Simulation summary

## Ti2Se3S, nanosheet
HSE06 results
calculated band gap: 1.34 eV